Task: estimate the r²SCAN with HSE06 band edges result for a Sn dopant on an In site in ordered In0.5Al0.5P (space group P-4m2) (in the growth that favours it most) (remark: further charges may be stable).
Answer: formation energy ΔEf with the Fermi level at the center of the bandgap 0.15 eV

Task: estimate the r²SCAN with HSE06 band edges result for a Cu vacancy in SrCu2O4 (space group I41/a) (in equilibrium with the phases into which the crystal would decompose) (remark: further charges may be stable).
Answer: E_f(q = +2, EF = E_VBM) 1.14 eV, E_f(q = +1, EF = E_VBM) 1.88 eV, E_f(q = 0, EF = E_VBM) 4.00 eV, E_f(q = -1, EF = E_VBM) 5.98 eV, E_f(q = -2, EF = E_VBM) 8.95 eV and E_f(q = -3, EF = E_VBM) 11.56 eV

Q: What does HSE06 give for the (10-10) face of SrZn2N2 (space group P-3m1) (terminated by half a plane of Sr, with ZnN beneath, from the bulk band edges) (remark: The ionisation energy lies outside the usual range, so it may be wrong)?
A: The ionization potential (IP) is 1.9 eV.

Task: estimate the r²SCAN result for CePdAs (space group P63/mmc).
Answer: magnetic moment 0.3 Bohr magnetons per atom